1. IrRh2Al3 (space group C2/m), tin replacing aluminum (next to 2 Ir and 6 Rh), sublattice concentration 1/12: DFT (LDA) electronic density of states near the Fermi level (within about 0.4 eV) 0.365 states/eV per atom
2. AlIn5N6 (space group P31m), (10-10) facet, 5.3-Å-thick slab: DFT-PBE ionisation energy 4.99 eV
3. AlCu (space group R-3m), (10-10) facet, 4.0-Å-thick slab: PET-OMat-S (machine-learned potential) surface energy σ 1.14 J/m²
4. dibismuth tritelluride (space group R-3m), neutral tellurium-site vacancy (3-fold site), periodic cell with 35 atoms: PBE+D3(BJ) average outward displacement of the defect's nearest neighbors -0.168 Å, largest atomic shift in the host crystal 0.203 Å
5. AISe (space group P4/nmm): PET-MAD-S 1.6 (machine-learned potential) heat of formation -0.40 eV/atom; vs experiment: AgInSe2 (I-42d): formation enthalpy -241.8 kJ/mol
6. Al6VGaO12 (space group R3): DFT-PBEsol ΔE_mix vs. R-3 Al3GaO6 and R-3 Al3VO6 23.40 meV per atom
7. InGaAlAs3 (space group P6_3mc), (10-10) facet, 3.5-Å-thick slab: DFT (LDA) ionisation energy 5.25 eV
8. 6H-zinc monosulfide, (10-10) facet, 7.8-Å-thick slab: DFT-PBE surface energy σ 0.72 J/m²